Calculated properties

[PBE0] ferroelectric orthorhombic hafnium oxide, (Ti_Hf + Zr_Hf) complex: transition level above valence band (+2/+1) = 0.78 eV, transition level above valence band (+1/0) = 0.90 eV, transition level above valence band (0/-1) = 4.10 eV, transition level above valence band (-1/-2) = 5.58 eV